Calculated properties

t-ZrO₂ (space group P42/nmc) co-doped with 6.25% Al and 6.25% Y on cation sites plus 3.12% compensating V_O per O site, stress-free, one quasi-random Zr28Al2Y2O62 cell | r²SCAN+rVV10 | Bader charge of Al (average) 2.58 e | Bader charge of Zr (average) 2.69 e | Bader charge of Y (average) 2.27 e | Bader charge of O (average) -1.37 e
addition reaction VOCl₃ + N₂H₄ → V(NH₂NH)(OH)Cl₃ in the gas phase | ωB97X-D3(BJ) | net charge on the V atom in reactant 1 by Hirshfeld partitioning 0.45 e | d(H–N) of the reacting bond in the second reactant 1.02 Å | MBO of the reacting H–N bond in reactant 2 0.99
beta-brass (CuZn) (Pm-3m) | RPBE (remark: not checked against measurements) | Fermi surface area (both spin channels included) 41.3 Å⁻² | ⟨vF⟩ 13.5 ×10⁵ m/s | N(EF) 0.259 states/(eV atom)
gas-phase dissociation Cu(NHMe) → Cu + NHMe | PBE0-D3(BJ)//ωB97X-D3(BJ) (remark: not checked against measurements) | energy required to break the bond at T = 0 K 1.98 eV
gaseous SiMe3(tBu) | PBE0-D3(BJ) | shortest Si-C distance, centre to ligand 1.877 Å | upper end of the range of central Si to ligand C distances 1.906 Å | central Si atomic charge from intrinsic atomic orbitals 1.15 e | q_Bader(Si), central atom 2.82 e
amorphous AlF3, reaction Al(C2H5)2* + F* + C2H6(g) → Al(C2H5)3* + HF(g) at a top Al atom (originally bonded to 5 F), 1.39 nm² cell | RPBE//r²SCAN+rVV10 (remark: not checked against measurements; a state may be metastable; one site of one small amorphous model) | ΔE_uptake of the ligand 3.38 eV
Cl on O's site in amorphous In-Ga-Zn oxide (In:Ga:Zn = 3:1:1), at an O site originally bonded to Zn at 1.96 Å, Zn at 2.06 Å, In at 2.08 Å, Zn at 2.14 Å | HISS (remark: a learned potential made the glass; not checked against measurements; one site in one model) | incorporation energy of ½Cl₂ into the O vacancy (initial charge 0, final charge +1, Fermi energy at the CBM, negative if exothermic) -2.13 eV | incorporation energy of ½Cl₂ into the O vacancy (initial charge +2, final charge +1, Fermi energy at the CBM, negative if exothermic) -2.50 eV
Pb single atom on defective free-standing 1H-MoSe₂ monolayer with a seven-atom vacancy (1 Mo + its 6 Se neighbours), where it lands, in a periodic sheet of 74 atoms | r²SCAN+rVV10 | absolute HOMO level on the vacuum scale, atom side -5.47 eV | lowest unoccupied level relative to vacuum on the atom side -5.03 eV
a-GaZnO (Ga:Zn = 5:1), Ga atom (bonded to 5 O; 3.46 Å from the defect) at an O vacancy holding two H (charge 0; as two H on metals; the missing O was bonded to 2 Ga and 2 Zn; nearest metals Zn at 1.8 Å, Ga at 2.0 Å, Ga at 2.1 Å, Zn at 2.3 Å and Ga at 3.3 Å) | r2SCAN (remark: such values missed their lab check; a learned potential made the glass) | C_Q (e²qQ/h) of ⁷¹Ga -30.5 MHz | electric field gradient asymmetry parameter 0.66
(2×2)-O/Ru(0001) (0.25 ML, hcp hollow), surface Ru atom (bonded to 9 Ru, and to 2 C of the adsorbate; 1.1 Å below the adsorbate-free surface's top heavy atom) beside intact adsorbed C2H4, coverage 0.99 per nm² | r²SCAN on r²SCAN+rVV10 geometries | atoms-in-molecules (AIM) charge on Ru in the ground state 0.08 e | Bader charge on core-ionised Ru, counting the hole's positive charge -0.21 e
isolated neutral K–Tl atom pair, lowest electronic state found, classical scattering by the repulsive part of the potential, by centre-of-mass energy | scalar-relativistic PBE0 (remark: not checked against measurements) | transport cross-section σtr at E = 100 eV 4.84 Å² | transport cross-section σtr at E = 300 eV 2.91 Å² | transport cross-section σtr at E = 1000 eV 1.57 Å² | transport cross-section σtr at E = 3000 eV 0.813 Å²
Si, complex formed by substitutional tin and interstitial silicon (Sn_{Si}–Siᵢ), charge +1, spin 1/2, about Cs symmetry, nucleus: Si with 5 Si at 2.34 to 2.45 Å, 2.44 Å from the atom with the most spin | PBEsol on HSE06 geometries (remark: this charge is never the stable one; the isotropic part lacks core polarization) | isotropic part of the ²⁹Si hyperfine tensor -36.9 MHz | b(²⁹Si) (A∥ = a + 2b) -2.55 MHz